{"formula": "surface reaction (CH3)2NNH2_ads → N(CH3)2_ads + NH2_ads on Ir(111) with a Cl precoverage of 7.8 × 10¹⁴ atoms/cm²", "case": "surface cell area 1.03 nm²", "xc": "harmonic transition-state theory on r2SCAN+rVV10//rev-vdW-DF2", "remark": "the same calculation in rev-vdW-DF2 missed its lab check on clean surfaces' barriers; the barrier may be too high, as the path starts above the reactants' lowest state; the saddle has no imaginary mode on a rigid slab; the layer rearranges into a higher form than its reference, and a lower one may exist; the search may have missed a lower arrangement of the layer; any barrier to entering the layer is left out; may be too fast, as any rise to the separated fragments isn't counted", "decadic logarithm of the reactive sticking coefficient at 300 °C in the absence of blocking by the layer": -6.6}
{"formula": "the reaction N2H4* → NH2NH* + H* on Ru(0001) precovered with 3.1 Me-amd per nm²", "case": "1.59 nm² cell, Me-amd: N,N'-dimethylacetamidinate", "xc": "harmonic transition-state theory on RPBE//rev-vdW-DF2", "remark": "any barrier to entering the layer is left out", "decadic logarithm of the reactive sticking coefficient at 300 °C in the absence of blocking by the layer": -16.4}